Simulation summary

When LaAgOSe (I4₁md) (P = 4 GPa) is calculated with PBEsol, the average volume per atom is 18.6 Å3/atom.